Computed values

| crystal | system | theory | remark | result |
|---|---|---|---|---|
| amorphous HfO₂ surface with an OH density of 6.7 nm⁻² | HfCl4 adsorbed on a full inhibitor layer of iodoethane (bound by EtI → C2H5* + I*; 1.7 per nm²), less one molecule per cell,, 1.19 nm² surface unit cell, gas-phase pressure of 10 Pa | transition-state theory on ωB97M-V//r²SCAN+rVV10 | not checked against measurements; one patch of a glass that a learned potential made; with estimated vibrations | lg θeq for molecular adsorption at 250 °C, with no reactions considered 0.0 |
| amorphous InGaZnO₄ quenched at 3 K/ps | H on metal at an O vacancy holding two H (charge +2) | LAK on r²SCAN geometries | such values missed their lab check, which had only other elements; a learned potential made the glass; some sites include a lasting rearrangement of the glass | mean magnitude of the ²H quadrupolar coupling constant C_Q over 7 sites 0.065 MHz; minimum magnitude of the ²H quadrupolar coupling constant C_Q over 7 sites 0.052 MHz; ²H nuclear quadrupole coupling constant C_Q (absolute value, maximum over 7 sites) 0.081 MHz; standard deviation (1σ) of the magnitude of the ²H quadrupolar coupling constant C_Q over 7 sites 0.012 MHz |
| 4H-carborundum | Tc(Si) center, Si(k) site, total magnetization 2 μ_B (q = +1) and 1 μ_B (q = 0) | DD-r²SCAN | such barriers missed their lab check, and real ones can be far lower | activation barrier for capture of an electron at charge +1, Marcus model 1.90 eV; classical activation energy for hole capture at charge 0, from the CC diagram 2.41 eV; Marcus barrier height for hole trapping at the defect with charge 0 2.49 eV |
| the reaction AlH(CH3)2Cl* + RuCl3* → Ru(CH3)Cl3* + AlH(CH3)Cl* on Al-terminated RuAl(100) | - | r²SCAN+rVV10//rev-vdW-DF2 | the same calculation in rev-vdW-DF2 missed its lab check; a bond is so stretched that an adsorbate may be little more than its pieces; the barrier may be too low, as DFT didn't follow the whole path; a lower minimum lies just before the saddle | Ea relative to separately adsorbed reactants 0.27 eV |
| thermal NiSi ALD sequence NiCp(NO)/purge/SiH₃CH₃/purge on Ni/Si-terminated NiSi(111) | doses: 10 Pa for 2 s then 100 Pa for 10 s, with 5 s purges | a mean-field microkinetic model on r²SCAN+rVV10//rev-vdW-DF2 (worse than guessing on published processes) | this model missed its lab check; the model has no sink for the precursor's carbon, so any that stays limits growth; saturation is unsure, as dense layers rebuild the surface; no growth of NiSi, with solid Si3N4 favoured; that may be false, as this functional puts deposition too far uphill; not yet steady | net GPC (Ni, 200 °C) 0.014 atoms/nm²; net GPC (Si, 200 °C) 0.011 atoms/nm² |
| amorphous SiO2 with 4.1 OH per nm² | reaction O-[C5H13O2Si]* + RuCp2 → O-Ru(C5H5)* + [C5H13O2Si]C5H5 (RuCp2 = bis(cyclopentadienyl)ruthenium) at a full inhibitor layer of trimethoxy(propyl)silane (bound by Si(nPr)(OMe)3 + H* → SiC5H13O2* + CH4O; 2.8 per nm²), 1.45 nm² cell, gas at 10 Pa | transition-state theory on ωB97M-V//r²SCAN+rVV10 | not checked against measurements; from a constrained structure, not a true saddle; one patch of a glass that a learned potential made; the final products' energy is unknown; the slab has a lower form; with estimated vibrations | log10 of the net rate per site in s⁻¹ at 150 °C, ignoring competing reactions -57.7; log10 of the net rate per site in s⁻¹ at 250 °C, ignoring competing reactions -46.9; log10 of the net rate per site in s⁻¹ at 350 °C, ignoring competing reactions -39.5 |
| reaction Ir(acac)3* → Ir(CH3C(O)CC(CH3)O)(acac)2* + H* on Ir(111) precovered with 7.4 Si per nm² | 1.61 nm² cell, acac: acetylacetonate | harmonic transition-state theory on RPBE//rev-vdW-DF2 | may be too fast, as any rise to the separated fragments isn't counted | log10(k1/s⁻¹), forward step, T = 200 °C 5.8; log10(k1/s⁻¹), forward step, T = 300 °C 7.1; log10(k1/s⁻¹), forward step, T = 400 °C 8.1; log₁₀ of the surface reaction probability per collision from the gas phase at 300 °C -12.6 |
| wurtzite Ga0.75Sc0.25N with B on 8.33% of the cation sites | stress-free, one quasi-random Ga32Sc12B4N48 cell | r²SCAN+rVV10 | - | Q_Bader(Ga), mean 1.65 e; Q_Bader(B), mean 2.25 e; Q_Bader(Sc), mean 1.89 e; Q_Bader(N), mean -1.76 e |